Simulation summary

We ran LAK on r²SCAN geometries on an O atom (bonded to 1 In, 1 Ga and 2 Zn; 3.59 Å from the defect) at interstitial H (charge +1; as a hydroxyl; nearest metals Ga at 2.4 Å, Zn at 2.7 Å, Zn at 2.9 Å, Zn at 2.9 Å and Ga at 3.1 Å) in low-density a-InGaZnO4 (ρ = 5.24 g/cm³) (remark: such values missed their lab check; a learned potential made the glass; the sign means little, as η is near 1) and found that its C_Q(¹⁷O) is 3.31 MHz.